* clean p(2×2)-reconstructed Si(100) surface with asymmetric dimers, band of the rock of CH3 bonded to Si (mixed with the antisymmetric Si-C stretch of CH3 bonded to Si; the 3rd highest in wavenumber of 3 such; 2 modes per cell) at the reacting site after the step SiMe3Cl → SiMe3* + Cl*, cell area 1.2 nm²: PBEsol (remark: not checked against measurements; the product may have lower forms; rough, from few k-points) infrared intensity (per cell, summed over both in-plane directions) 22 km/mol
* an intermediate of the gas-phase ligand exchange Pt(CH2CHCH2)2 + Si2H6 → PtH(CH2CHCH2) + CH2CHCH2SiH2SiH3, singlet, whose only reacting bonds are the old Pt-C and the new Pt-H: PW6B95-D3(BJ)//ωB97X-D3(BJ) (remark: not checked against measurements) enthalpy at 298 K relative to the separated reactants -11.6 kJ/mol
* gas-phase protolysis Hf(N(CH3)2)4 + (CH3)2NNH2 → Hf(CH3N(CH3)NH)(N(CH3)2)3 + HN(CH3)2: ωB97M-V//ωB97X-D3(BJ) Eckart tunneling factor at the highest transition state (100 °C) 1, Eckart tunneling factor at the highest transition state (200 °C) 1, Eckart tunneling factor at the highest transition state (300 °C) 1, Eckart tunneling factor at the highest transition state (400 °C) 1
* dissociation of adsorbed Al(CH₃)Cl into adsorbed AlCl and CH₃ on the (101) surface of θ-CuAl₂, Al/Cu-terminated: rev-vdW-DF2 (remark: this method missed its lab check) activation barrier from the adsorbed reactant 0.64 eV
* cyclo[CH2CH2CH2CH2CH2CH] adsorbed on Si/Ti-terminated C54-TiSi2(131) (axes a < b < c): rev-vdW-DF2 (remark: this method missed its lab check) formation energy (against CH4(g) and H2(g)) 3.47 eV
* H interstitial near the GeO₂–Ge(111) interface, 2.2 Å from interface 1 in a-GeO₂, bonded to 1 O for q = +1 and to 1 O for q = -1: HSE06 (remark: one site in one model; a metastable level; includes a wider rearrangement of the stack; the H stays a proton, with its electrons on the stack's own atoms; this method missed its lab check; includes rebonding) mass-weighted displacement ΔQ between the charge states (0/-1) 23.8 amu^½ Å
* θ-Al2O3 (C2/m), interstitial Ni, in the lowest form on its migration path: PBEsol (remark: not checked against measurements) lowest principal value of the elastic dipole (positive if it expands the crystal) (charge 0) 9.0 eV, middle principal value of the elastic dipole (positive if it expands the crystal) (charge 0) 15.8 eV, highest principal value of the elastic dipole (positive if it expands the crystal) (charge 0) 18.0 eV
* Al1 Sb1 (F4̄3m, cubic), Al-site Si in the core of the 30° Al-core Shockley partial, Burgers vector 1/6⟨112⟩, line along ⟨110⟩, glide plane (111), core structure: glide set, with its core atoms paired along the line, one defect per 17.5 Å of line: r2SCAN (remark: this method missed its lab check in Si; includes the potential of a charged line, which depends on the cell) binding energy to the dislocation (positive if they attract, charge +1) 0.86 eV
* Al_Si defect near the polar-face SiO₂/4H-SiC interface, at a depth of 5.9 Å in 4H-SiC, measured from interface 1 between its Si face (0001) and SiO₂: HSE06 (remark: one site in one model; shallow levels aren't counted) stable charge with the Fermi level at the VBM of 4H-SiC 0.00 e, stable charge with the Fermi level at the CBM of 4H-SiC -1 e
* bare tetragonal W2N(001), of the β-Mo2N type, etch step HF(g) → F (on 1 W) + H (on 1 N) (HF splitting its H-F bond, starting over W and N), 1.46 nm² surface cell: RPBE//r²SCAN+rVV10 (remark: not checked against measurements; its electronic state is in doubt; the surface is metastable, as it has a lower form) adsorption energy before reaction (negative if bound) -0.10 eV, reaction energy (from the separated reactants to the product) -1.29 eV
* MoS₂ (2H polytype, P63/mmc) containing 7.7×10²⁰ Si atoms per cm³ on 2.08% of its S lattice sites, ordered uncharged dopants in a bulk layered crystal, r2SCAN+rVV10-optimized lattice of the undoped material, spin-orbit effects ignored: TASK on r²SCAN+rVV10 geometries (remark: not checked against measurements) energy of the conduction valley at K relative to the valley between Γ and K (undoped host) -0.072 eV, change on doping in the energy of the conduction valley at K relative to the valley between Γ and K 0.038 eV
* Ir(111), with a quarter layer of O in fcc hollows (2×2), band of the symmetric C-H stretch of CH2 bonded to C and Ir (one mode per cell) at the reacting site after the step Pt(MeCp)Me3 → C9H15Pt* + H* (Pt(MeCp)Me3 dissociates at a C-H bond of the ring's methyl), cell area 1.0 nm²: PBEsol (remark: the product may have lower forms) mean length of the stretching bonds 1.102 Å